Within r2SCAN, elemental tantalum (#229) (under uniaxial tension along [110], all other stress components relaxed) (remark: past the first instability in r2SCAN) is found to have a distance between the Ta-Ta neighbours that the load stretches most (at 7.5% tensile strain) of 2.970 Å.